In4N4SZn in R3m, ε_biax = -1% in the (0001) plane / r2SCAN / (0001) out-of-plane strain: 0.683 %
AlGa2N4Sc in P3m1, ε_biax = -1.5% in the (0001) plane / r2SCAN / (0001) out-of-plane strain: 0.989 %
Ge2Si in P3m1, ε_biax = -0.75% in the (0001) plane / r2SCAN / (0001) out-of-plane strain: 0.246 %
SnGe2 in P-3m1, -1% biaxial strain in the (0001) plane / r2SCAN / (0001) out-of-plane strain: 0.398 %
AsB2Sb in R3m, ε_biax = +2.4% in the (0001) plane / r2SCAN / (0001) out-of-plane strain: -0.560 %
La2YO3 in P-3m1, +1.2% biaxial strain in the (0001) plane / r2SCAN / (0001) out-of-plane strain: -1.388 %
palmierite-type Ba3Nb2O8 in R-3m, -2.4% biaxial strain in the (0001) plane / r2SCAN / (0001) out-of-plane strain: 1.680 %
scandium monotelluride in P6_3/mmc, ε_biax = +1.6% in the (0001) plane / r2SCAN / (0001) out-of-plane strain: -1.625 %
Sn2Si7C in R3m, +0.75% biaxial strain in the (0001) plane / r2SCAN / (0001) out-of-plane strain: -0.299 %
Mo2S5TeW in P3m1, ε_biax = -0.5% in the (0001) plane / r2SCAN+D3(BJ) / (0001) out-of-plane strain: 0.289 %
3R-MoS2 in R3m, -2.4% biaxial strain in the (0001) plane / rev-vdW-DF2 / (0001) out-of-plane strain: 1.523 %
AlBN2 in P3m1, ε_biax = -0.5% in the (0001) plane / r2SCAN / (0001) out-of-plane strain: 0.171 %
Hf2S2Se4Sn in P3m1, ε_biax = +3% in the (0001) plane / r2SCAN+D3(BJ) / (0001) out-of-plane strain: -1.712 %
HgSSeZn in R3m, ε_biax = -1% in the (0001) plane / r2SCAN / (0001) out-of-plane strain: 0.763 %
Ti3C2Ge in P63/mmc, -1.6% biaxial strain in the (0001) plane / r2SCAN / (0001) out-of-plane strain: 0.882 %
Hf2S2Se4Ti in P3m1, ε_biax = -3% in the (0001) plane / r2SCAN+D3(BJ) / (0001) out-of-plane strain: 1.341 %
Al5C3N in P6_3mc, ε_biax = +1% in the (0001) plane / r2SCAN / (0001) out-of-plane strain: -0.307 %
Zn3Al2S5Se in R3, -1.5% biaxial strain in the (0001) plane / r2SCAN / (0001) out-of-plane strain: 0.742 %
Nb3Ta4 in P6/mmm, ε_biax = -2.4% in the (0001) plane / r2SCAN / (0001) out-of-plane strain: 1.926 %
CsH6InLiRb in P3m1, ε_biax = -0.8% in the (0001) plane / r2SCAN / (0001) out-of-plane strain: 0.035 %
CsNa2BiBr6 in R3, +1.2% biaxial strain in the (0001) plane / r2SCAN / (0001) out-of-plane strain: -1.097 %
tungstenite (tungsten disulfide) in P6_3/mmc, ε_biax = +2% in the (0001) plane / r2SCAN+D3(BJ) / (0001) out-of-plane strain: -0.707 %
GeSc2STe3 in R3m, -0.5% biaxial strain in the (0001) plane / r2SCAN+rVV10 / (0001) out-of-plane strain: 0.265 %
barium nickelate in P6_3mc, ε_biax = -1% in the (0001) plane / PBEsol / (0001) out-of-plane strain: 0.248 %